First-principles data

| Formula | Space group | System | Theory | Remark | Result |
|---|---|---|---|---|---|
| β-Ga2O3 (space group C2/m) doped with 9.5×10²⁰ cm⁻³ Ge substituting for 2.5% of the Ga | - | neutral dopant in a periodic supercell, site coordinated by 4 O, undoped r2SCAN lattice parameters, Cs site symmetry, without SOC | TASK on r2SCAN geometries | the same calculation in HSE06 missed its lab check; another form is close in energy, and other methods may prefer it | calculated change in Eg with doping (host-like valence edge to host-like conduction edge) -0.106 eV |
| the gas-phase dissociative ionization e⁻ + ZnEt2(PMe3) → ZnEt2⁺ + PMe3 + 2 e⁻ | - | - | r2SCAN-D4//ωB97X-D3(BJ) | not checked against measurements | thermodynamic threshold energy at 0 K 8.20 eV |
| amorphous InGaZnO4 quenched at 270 K/ps | - | O atom (neighbours Ga at 1.80 Å (which has 4 O), Ga at 1.88 Å (5 O), In at 2.05 Å (6 O)), defect-free, melt-quenched sample 4, broadened by 1 eV, energy scale aligned to the experimental peak of ZnO | r2SCAN with a full core hole | not checked against measurements; a learned potential made the glass | O K-edge σ_abs at peak 1 of 3 1.14 Mb; O K-edge XANES peak height (absolute cross section, 2nd of 3 peaks) 0.71 Mb; O K-edge NEXAFS cross section at the 3rd of 3 maxima 0.42 Mb |
| a polycrystalline CsCl-type IrAl interconnect line with no liner | - | trench twice as deep as wide, 295 K, diffuse walls, grains as long as the conductor is wide | PBEsol + a Boltzmann-Landauer line model | not checked against measurements; some of the line model's inputs missed their lab checks; the grain boundaries' resistance may not be converged | per-length wire resistance in a 8 nm wide trench 9490 Ω/μm; per-length wire resistance in a 10 nm wide trench 4920 Ω/μm; per-length wire resistance in a 15 nm wide trench 1500 Ω/μm; per-length wire resistance in a 20 nm wide trench 646 Ω/μm; per-length wire resistance in a 50 nm wide trench 46.1 Ω/μm |
| Al substituting for Si at the (011) twin boundary in C54 TiSi2 | - | 0.88 solute atoms per nm², with a the shortest axis and c the longest | r2SCAN | the solute's site lies off the boundary plane | d_min(Al-Si) 2.51 Å; d_min(Al-Ti) 2.63 Å; Bader-analysis charge state of the aluminum solute (negative = electrons gained) 1.07 e; solute-induced expansion normal to the boundary (relative to the clean boundary) 0.02 Å |
| Cl substituting for Ni at the coincidence interface of Pnma NiSi(010) with Ta-terminated WC-type TaN(0001) | - | one solute atom per 1.42 nm², matched at 5:19 surface cells, rotated by 7.4°, TaN strained by 3.5% and -3% | RPBE | not checked against measurements; an idealized interface, with no sites tried inside the TaN | segregation energy at the most stable site, relative to a substitutional site in bulk NiSi (negative = favorable segregation) -2.89 eV |
| Cl/Si(100), coverage 1.7 Cl nm⁻², adsorbed on the clean p(2×2) buckled-dimer reconstruction | - | reaction HCl(g) → Cl(surface) + 1/2 H2(g), 1.18 nm² surface cell | rev-vdW-DF2//r2SCAN+rVV10 | r2SCAN+rVV10 missed its lab check on metals | average ΔE of reaction over the coverage range from zero to the present coverage -1.74 eV |
| AlSb | F-43m, No. 216 | coherent twin boundary with (111) as the twin plane, periodic rotation twins 36 Å apart, stretched equally by 2% along both in-plane directions | HSE06 on r2SCAN geometries | not checked against measurements | calculated band gap of the perfect crystal 1.442 eV |
| gaseous SeBr(NH2) | - | name: amidobromoselenium | r2SCAN-D4//ωB97X-D3(BJ) | not checked against measurements | VIE 8.72 eV; IP_ad 8.47 eV; vertical electron affinity EA_v 0.28 eV; AEA to a weakly bound anionic complex of fragments 1.87 eV; vertical detachment energy of the anion (weakly bound fragments) 3.61 eV |
| gaseous N,N'-diisopropylacetamidine (HiPr-amd) | - | N atom (bonded to H and 2 C), isolated molecule | HSE06 ΔSCF on r2SCAN+rVV10 geometries | - | vacuum-referenced N 1s core-level binding energy calibrated against one experimental peak 404.72 eV; N 1s chemical shift referenced to the nitrogen atom bonded to 3 H in the free NH3 molecule -0.80 eV |
| gas-phase DI channel e⁻ + IrOI2 → 2e⁻ + IrOI⁺ + I | - | - | CCSD(T)//ωB97X-D3(BJ) | not checked against measurements; some of this molecule's thresholds have a large triples correction; includes a large, rough spin-orbit shift; a ground state's spin is unsure | thermodynamic threshold energy at 0 K 11.50 eV |
| amorphous ternary oxide containing gallium and zinc in a mole ratio of 1 to 1 | - | H on metal at an O vacancy holding one H (charge -1; with two electrons trapped on metals) | LAK on r2SCAN geometries | such values missed their lab check, which had only other elements; a learned potential made the glass; most sites are probably less stable than at charge +1 | unsigned quadrupolar coupling C_Q of the ²H nucleus, average of 6 sites 0.070 MHz; ²H nuclear quadrupole coupling constant C_Q (absolute value, minimum over 6 sites) 0.051 MHz; ²H quadrupole coupling e²qQ/h (C_Q), largest magnitude among 6 sites 0.093 MHz; 1σ width of the distribution of ²H quadrupolar coupling (C_Q) magnitudes over 6 sites 0.015 MHz |
| C2H5(a) → C2H4(a) + H(a) on RhAl(110)-Al/Rh | - | - | RPBE//rev-vdW-DF2 | - | forward activation barrier from the adsorbed reactant 0.62 eV |
| interstitial H in a stack of monoclinic HfO2(010) between W(110) electrodes with 5.6 more O per nm² | - | interface 1, 1.3 Å from the electrode's surface plane, 9.4×10¹³ /cm² | HSE06 | one site in one model | electron transfer to the electrode from the defect (QTAIM/Bader), number of electrons -0.48; charge state of the H atom by Bader charge partitioning -0.50 e |
| the gas-phase silylation VOCl3 + Si2H6 → VO(SiH3)Cl2 + SiH3Cl | - | - | PBE0-D3(BJ)//ωB97X-D3(BJ) | not checked against measurements; a species has a lower, rearranged form | ΔH_rxn at 298 K 20.6 kJ mol⁻¹ |
| benzotriazole adsorbed on amorphous Si3N4 with 4.3 NH2 and 4.3 NH per nm² | - | coverage 0.86 per nm², intact | r2SCAN+rVV10 | one small patch, and a learned potential made the glass; the surface is metastable, as it has a lower form | distortion energy of the surface on adsorption 0.14 eV; adsorbate preparation energy 0.07 eV; interaction energy of the deformed adsorbate and surface -1.27 eV; Ec^nl contribution to E_ads -0.41 eV |